Calculated properties

Crystal	Symmetry	Method	Result
BaCa2YPt	P4/mmm	r2SCAN	interband ε2 (3 eV) 6.4; interband ε2 (5 eV) 3.2
Zr2Ru4Ga3	C2/m	r2SCAN	log moment slope with log volume 4.46; hydrostatic bulk modulus 189 GPa